Calculated properties

Au7Pd3 [C2/m]; r2SCAN; V/N 17 Å^3/atom
ScY2Zn2 [Immm]; r2SCAN; V/N 24 Å^3/atom
ψ-Au3In2; r2SCAN; V/N 21 Å^3/atom
BFe4Sc [P6/mmm]; r2SCAN; V/N 12 Å^3/atom
B2Fe2Lu [I4/mmm]; r2SCAN; V/N 11 Å^3/atom
Au7Bi2Ge [P-4m2]; r2SCAN; V/N 21 Å^3/atom
C19H18N2O [P-1]; r²SCAN+rVV10; V/N 9 Å^3/atom
AgBiCa [Pnma]; r²SCAN+rVV10; V/N 26 Å^3/atom